Calculated properties

Formula; Space group; Functional; Re εr at 633 nm wavelength; Optical dielectric constant (imaginary part, 633 nm)
TiVCrFe; P4mm; r2SCAN; 6.6; 23